Calculated properties

crystal	space group	case	method	vacuum work function [eV]
FeNiP	P-62m	(11-21) slab, terminated by 2 P over 2 Fe	DFT (r2SCAN)	4.8
CaMnIrGe2	I-4m2	(001) surface, ending in Ge over MnIr	DFT (r2SCAN)	4.7
NaCl-type DySe	-	(110) slab, terminated by DySe over DySe	DFT (r2SCAN)	2.9
HfAl2Ge	I4/mmm	(101) slab, terminated by half a plane of Ge over Al	DFT (r2SCAN)	4.3
NiSi3P2	P1	(102) slab, terminated by Si over 2 P	DFT (r2SCAN)	5.3
FeRuO4	P21/c	(11-1) slab, terminated by 0.75 O (out of O) over FeRuO2	DFT (r2SCAN)	5.9
MgZr3PdPt2In2	Amm2	(010) slab, terminated by Zr over Pt	DFT (r2SCAN)	4.1
HfTiCu2Si4	P4mm	(100) slab, terminated by HfCuSi2 over TiCuSi2	DFT (r2SCAN)	4.5